Calculated properties

Formula & System & Theory & Remark & Result \\
\hline
Al$_2$O$_3$ on GaAs(001) with As termination & model's 4 As atoms bonded to two Ga, one Al and one As in the GaAs in a stack & PBEsol on HSE06 geometries & atoms' shifts narrowly missed their lab check; one small model of the interface & average initial-state binding-energy shift ΔE$_B$ of the As 3d level from its mean in the interior of the GaAs 0.38 eV; lowest initial-state As 3d BE shift with respect to the average line position in the GaAs interior 0.29 eV; maximum arsenic 3d binding-energy shift neglecting final-state relaxation, relative to the GaAs-interior mean 0.54 eV \\
Al$_2$O$_3$ on InAs(001) with In termination & model's 40 As atoms bonded to four In in the InAs in a stack & PBEsol on HSE06 geometries & atoms' shifts narrowly missed their lab check; one small model of the interface & average initial-state binding-energy shift ΔE$_B$ of the As 3d level from its mean in the interior of the InAs -0.03 eV; lowest initial-state As 3d BE shift with respect to the average line position in the InAs interior -0.42 eV; maximum arsenic 3d binding-energy shift neglecting final-state relaxation, relative to the InAs-interior mean 0.19 eV \\
Al$_2$O$_3$ on In$_{0.5}$Ga$_{0.5}$As(001) with As termination & model's 3 As atoms bonded to one As, one Ga and one In in the In0.5Ga0.5As in a stack & PBEsol on HSE06 geometries & atoms' shifts narrowly missed their lab check; one small model of the interface; the alloy is an ordered stand-in & average initial-state binding-energy shift ΔE$_B$ of the As 3d level from its mean in the interior of the In$_{0.5}$Ga$_{0.5}$As 0.04 eV; lowest initial-state As 3d BE shift with respect to the average line position in the In$_{0.5}$Ga$_{0.5}$As interior -0.16 eV; maximum arsenic 3d binding-energy shift neglecting final-state relaxation, relative to the In$_{0.5}$Ga$_{0.5}$As-interior mean 0.22 eV \\